When an iodine dopant on a selenium site (site 5 of 5) in Hf₃Pt₂Se₁₀ (space group No. 12) (doped with 5% iodine) is calculated with LDA, the calculated E_gap (HOMO-LUMO) is 0.000 eV.
When the neutral germanium vacancy (4-fold site) in Ca₂PtGe₂ (space group No. 12) (cell size N_atoms = 30) is calculated with r²SCAN, the density of states within about 0.4 eV of the Fermi energy is 0.412 states/eV per atom.
When TiV₃O₈ (space group No. 6) is calculated with r²SCAN, the a-axis lattice constant is 5.756 Å, the unit-cell parameter b is 3.671 Å and the c is 8.903 Å.
When TmNi₂P₂ (space group No. 139) is calculated with GGA-PBEsol, the atomic volume is 13 A^3/atom.
When the (100) surface of RuNiSi (space group Pnma) (8.2 Å film) is calculated with LDA, the E_vac − E_F is 4.7 eV.
We ran GGA-PBEsol on ZrNi₅Al₄(110) (space group No. 123) (6.1 Å slab) and found that its surface energy per unit area is 1.8 J m-2.
We ran optB86b-vdW on the (110) surface of CuGaOS (space group P21/c) (8.9 Å film) (remark: doubtful: it includes the strain energy of another functional's geometry) and found that its surface energy per unit area is 0.5 J m-2.
We ran GGA-PBEsol on Pb₃Sn₂SSe₄(100) (space group No. 139) (8.5 Å slab) and found that its CBM depth below vacuum is 3.7 eV.
We ran rVV10 on an isolated sheet of WMoSeTe₃ (space group No. 31) (2 layers thick) (remark: doubtful) and found that its E_vac − E_VBM is 5.1 eV.
We ran HSEsol on MnCo₃(100) (space group No. 139) (8.6 Å slab) (remark: doubtful: it includes the strain energy of another functional's geometry) and found that its surface energy per unit area is 1.7 J m-2.
We ran GGA-PBEsol on Ta₆VMo₅C₂N₆ (space group No. 99) (intermediate defect pair) and found that its density of states within about 0.4 eV of the Fermi energy is 0.454 states/eV per atom and its energy of the pair relative to the two isolated defects is -0.104 eV.
When a neutral W-on-Ta antisite in TaW6Al (space group P4/mmm) (32-atom cell, from the pure elements) is calculated with PET-OMat-S (machine-learned potential), the formation energy E_f is 0.2 eV.
When a nitrogen dopant on a sulfur site (site 6 of 6) in NbSnS₃Se (space group No. 156) (1/18 substitution) is calculated with HSE06+D3(BJ), the substitution energy is 1.4 eV.
We ran HSE06 on In₂Al₃P₄Sb (space group No. 8) and found that its minimum atomic pair distance r_min is 2.369 Å.
When TaRhCu4 (space group F-43m) is calculated with GGA-PBEsol, the bulk modulus is 221 GPa.
We ran vdW-DF3-opt1 on V₈Au(110) (space group No. 139) (6.3 Å slab) (remark: doubtful: it includes the strain energy of another functional's geometry) and found that its surface energy per unit area is 3.3 J m-2.